First-principles data

When Na2Yb(CO3)2F [C2/c] is calculated with DFT (r2SCAN), the density is 4.06 g/cm³.

When URhAl [P-62m] is calculated with DFT (r2SCAN), the density is 10.8 g/cm³.

We ran r2SCAN+U on CaLa3Ti4O12 [Pm] and found that its density is 5.70 g/cm³.

When YPtSn3 [I4mm] is calculated with DFT (r2SCAN), the density is 8.38 g/cm³.

We ran DFT (r2SCAN) on SrGa2O(BO3)2 [R32] and found that its density is 3.41 g/cm³.

When ScInSe3 [Cmc21] is calculated with r2SCAN+rVV10, the density is 5.16 g/cm³.

When MnAgAuGa [P-4m2] is calculated with DFT (r2SCAN), the density is 10.9 g/cm³.

When BaCa11 [P6/mmm] is calculated with DFT (r2SCAN), the density is 1.76 g/cm³.

When Y2TiIr3Ge4 [P-4m2] is calculated with DFT (r2SCAN), the density is 10 g/cm³.

We ran DFT (r2SCAN) on Nd3CoGaS7 [P6_3] and found that its density is 4.95 g/cm³.

We ran r2SCAN+rVV10 on Mg6SnBi2 [Immm] (remark: elastically unstable) and found that its density is 4.55 g/cm³.

When In2Sn5Bi2 [C2/m] is calculated with r2SCAN+rVV10, the density is 8.18 g/cm³.